compound  case  method  remark  minimum segregation energy over all sites, relative to a substitutional site in bulk Ru (negative if bound) [eV]
Ge-segregated Ru(0001)/TaN(0001) coincidence interface, with TaN in the WC prototype and Ta-terminated  1.01 nm² of interface per solute atom, surface cell ratio 16:13, relative rotation 13.9°, residual TaN strain 2.2% / 2.2%  GGA-PBEsol  not checked against measurements; an idealized interface, with no sites tried inside the TaN  -0.67
Ag at the (11-24)[1-100] symmetric tilt grain boundary in hcp Ru  one solute atom per 0.65 nm²  RPBE  the same calculation in r2SCAN missed its lab check  -1.19